Simulation summary

- AlB3P2Sb2 [#156]: MACE-MPA-0 (machine-learned potential) (remark: doubtful: it relaxed to a cell whose proportions differ from the given one's by over 8%; without LO-TO splitting) highest-frequency Γ mode without LO–TO splitting 570 cm⁻¹
- Ba2YAlO5 [Imma], on the lattice of Ba2InAlO5: MACE-MPA-0 (machine-learned potential) (remark: without LO-TO splitting) highest-frequency Γ mode without LO–TO splitting 777 cm⁻¹